1. amorphous Nb2O5, one N2 molecule: r2SCAN on r2SCAN+rVV10 geometries (remark: not checked against measurements; a learned potential made the glass; in some cells the energy may include a settling of the glass) solution energy at the most stable site (relative to the free gas, negative if bound, median of 5 cells) 0.05 eV
2. amorphous TiO2, one triplet O2 molecule: r2SCAN on r2SCAN+rVV10 geometries (remark: not checked against measurements; a learned potential made the glass; the search can miss sites where the gas takes an electron or reacts) solution energy at the most stable site (relative to the free gas, negative if bound, median of 5 cells) 1.10 eV